DFT-HSE06 gives orthorhombic Cd<sub>2</sub>Hg<sub>4</sub>Zn<sub>6</sub>Te<sub>3</sub>Se<sub>9</sub> (#42) (remark: doubtful: it includes the strain energy of another functional's geometry) a ΔE<sub>mix</sub> vs. Pmm2 CdHg<sub>2</sub>Zn<sub>3</sub>Se<sub>6</sub> and Pmm2 CdHg<sub>2</sub>Zn<sub>3</sub>Te<sub>6</sub> of 9.963 meV per atom.